When CaGaO(BO₃) (space group Ccc2, No. 37) (gap: HSE06, wavelength: 589, thickness: 500) is calculated with an independent-particle absorption spectrum (r²SCAN, shifted to HSE06's gap), the calculated energy of the absorption threshold above the fundamental gap is 0.21 eV, the refractive index n (λ = 589 nm) is 1.64 and the birefringence (λ = 589 nm) is 0.030.
When NaCaTa₂O₆ (space group Cmmm, No. 65) is calculated with r²SCAN, the shear modulus G is 105 GPa and the elastic modulus (E) is 262 GPa.
We ran HSE06 with spin-orbit coupling where it matters, at 300 K on Be2Ge2AsP3 (space group C2) and found that its hole density-of-states effective mass (HSE06) is 0.43 m₀.
We ran r²SCAN+rVV10 on MgGeTeO₆ (space group P4₂nm, No. 102) and found that its shear modulus G is 119 GPa and its elastic modulus (E) is 298 GPa.
When SrAlAs (space group Pnma) is calculated with r²SCAN, the volume per atom is 26.2 Å^3/atom.
We ran r²SCAN on Hf₄SiC₂ (space group Cmcm, No. 63) and found that its bulk modulus B_0 is 185 GPa.
We ran HSE06 on Cu₂ZnSnTe₂Se₂ (space group P1, No. 1) and found that its calculated bandgap is 0.73 eV.
We ran r²SCAN on MoAs₂O₇ (space group P2₁/c, No. 14) and found that its optical dielectric constant is 3.53.